Calculations on Al2YScN4 (space group P2/m) with HSE06 yield a calculated Eg (direct) of 1.785 eV.
Calculations on Al5P4Sb (space group R3m) ((0001) plane strained biaxially by +1%) with LAK yield a calculated Eg (direct) of 1.288 eV.
Calculations on Zn3HgS4 (space group R3m) with HSE06 yield a calculated Eg (direct) of 1.863 eV.
Calculations on Hg2Cd2MgSe5 (space group Imm2) (cell parameters taken from MgCd2Hg2S5) with PBEsol yield a calculated Eg (direct) of 0.325 eV.
With GLLB-SC, we obtain for Zr2HfSiC4 (space group P3m1) a calculated Eg (direct) of 1.860 eV.
With HSE06, we obtain for InAl3N4 (space group P3m1) (+2.4% biaxial strain in the (0001) plane) a calculated Eg (direct) of 2.709 eV.
Calculations on RbCsH4N2 (space group Pm) ((001) plane strained biaxially by -3%) with HSE06 yield a calculated Eg (direct) of 3.368 eV.
Calculations on Zn4CdTe5 (space group Imm2) with HISS yield a calculated Eg (direct) of 2.393 eV.
Calculations on Ra2CdSeO6 (space group Fm-3m) (on the lattice of Ra2ZnSeO6) with PBEsol (remark: doubtful: the gap is so narrow that the bands may be crossed or inverted) yield a calculated Eg (direct) of 0.073 eV.
With GFN1-xTB (tight binding), we obtain for 3R-WS2 ([1-100] axis strained uniaxially by +1.2%) (remark: doubtful: it relaxed to a cell whose proportions differ from the given one's by over 8%) a calculated Eg (direct) of 2.037 eV. As measured, unstrained WS2 (3R, R3m) has a smallest direct gap of 2.06 eV (77 K, A exciton transition energy, exciton binding not added).
With vdW-DF-cx, we obtain for Zn4Cd2S5Se (space group R3m) a calculated Eg (direct) of 1.368 eV.
Calculations on K5H4F (space group R-3m) (+1.2% shear strain between [0001] and [11-20]) with HSE06 yield a calculated Eg (direct) of 4.745 eV, a ΔE vs. the undeformed cell of 0.127 meV atom⁻¹ and a shear stress τ of 0.154 GPa.